Calculated properties

Formula  Space group  Case  Functional  Result
ZrRh2Li  P4/mmm  -  LDA  cell volume per atom 14.3 Å³/atom
L10 CoPt  P4/mmm  -  PBEsol  frequency of the lowest Γ-point optical mode (negative values denote imaginary frequencies) 162.4 cm^-1
hexagonal SrPdCd intermetallic  P-6m2  -  r²SCAN  E_form -0.53 eV/atom
monoclinic PdTlRbF3Br  Pm  ε_biax = +1% in the (001) plane  PBEsol  energy relative to the unstrained structure 0.579 meV/atom; mean biaxial stress (tension positive) 0.410 GPa